compound; system; functional; remark; trap energy E_T − E_V for the +1/0 transition, with respect to the a-Hf0.5Zr0.5O2 valence band [eV]
hydrogen interstitial near the heterointerface of an amorphous Hf0.5Zr0.5O2 film on amorphous SiO2; within amorphous SiO2, 1.3 Å off interface 1, attached to 1 O in charge state q = +1, to 1 Si in charge state q = -1; HISS; "one site in one model; a metastable level in HSE06; the H stays a proton, with its electrons on the stack's own atoms; the same calculation in HSE06 missed its lab check"; 5.85